Task: estimate the RPBE on r2SCAN+rVV10 geometries result for the Pt(111)/w-AlN(0001)/Pt(111) capacitor in short circuit (8 cation planes thick, fcc Pt strained to fit the film, abrupt single-domain model, with 1/3 N added for each outermost cation at its top interface, polarized away from the top interface) (remark: not checked against measurements; an electrode reconstructed; an electrode reconstructed in the reference capacitor).
Answer: Δ(E$_{CBM}$ − E$_{F}$) at the top interface relative to the stoichiometric termination -0.83 eV

Task: estimate the HSE06 (partly with r2SCAN force constants) + T-matrix and Boltzmann transport result for phosphorus replacing zinc in ZnTe ([defect] = 1×10²⁰ cm⁻³, q = +1, ignoring scattering from mobile carriers) (remark: the same calculation in r2SCAN missed its lab check on dopants that give free carriers; the defect's scattering is probably a little low; from a small supercell, whose images affect the defect strongly).
Answer: average inverse relaxation time for phonon-defect scattering at 0.5 THz 3.3 ns⁻¹, average inverse relaxation time for phonon-defect scattering at 1 THz 220 ns⁻¹, average inverse relaxation time for phonon-defect scattering at 1.5 THz 65 ns⁻¹ and average inverse relaxation time for phonon-defect scattering at 2 THz 46 ns⁻¹

Q: What does RPBE give for an isolated W adatom on Ir(110) (remark: the same calculation in r2SCAN+rVV10 missed its lab check on barriers)?
A: The hopping diffusion barrier E$_{hop}$ along the next-easiest direction after the easiest is 1.842 eV and the exchange diffusion barrier with a surface atom is 0.779 eV.

Q: What does r2SCAN+rVV10 give for an unsupported (101) nanosheet comprising 6 cationic layers of t-HfO$_{2}$ (P42/nmc) (indexed on a 3.6 × 3.6 × 5.2 Å cell, with 2 H2O taken up on each face, doped with 2 Y for Hf and 1 O vacancy per 45 Å² cell, dopants in the second cation layer at the face with the lower vacuum level before doping) (remark: not checked against measurements; sensitive to the arrangement of H)?
A: The doping-induced shift in the vacuum-level offset (high-E$_{vac}$ side minus low-E$_{vac}$ side, as assigned before doping) is 1.29 eV.